First-principles data

When orthorhombic La$_2$PtGa$_3$ intermetallic [Imm2, no. 44] is calculated with BLYP (remark: doubtful: it includes the strain energy of another functional's geometry), the energy of formation is -0.8 eV/atom.
When rhombohedral RbYSeTe [R3m, no. 160] is calculated with DFT (PBEsol), the energy of formation is -1.6 eV/atom.
When monoclinic In$_4$NSbAs$_2$ [Pm, no. 6] is calculated with hybrid DFT (HSE06), the energy of formation is -0.1 eV/atom.
When monoclinic In$_3$AlN$_3$Sb [Cm, no. 8] is calculated with DFT (LDA), the energy of formation is -0.2 eV/atom.
We ran DFT (PBEsol) on cubic K$_2$NaP (potassium sodium phosphide) [F-43m, no. 216] and found that its energy of formation is -0.2 eV/atom.
We ran hybrid DFT (HSE06) on monoclinic ordered Ge$_{0.5}$Sn$_{0.5}$S$_{0.5}$Te$_{0.5}$ [C2/m, no. 12] and found that its energy of formation is -0.2 eV/atom.
We ran DFT (PBEsol) on orthorhombic ordered YHf$_{0.5}$Ti$_{1.5}$Ir$_2$ [C222, no. 21] and found that its energy of formation is -0.8 eV/atom.
When zincblende beryllium telluride is calculated with hybrid DFT (HSE06) (remark: doubtful: it includes the strain energy of another functional's geometry), the energy of formation is -0.5 eV/atom.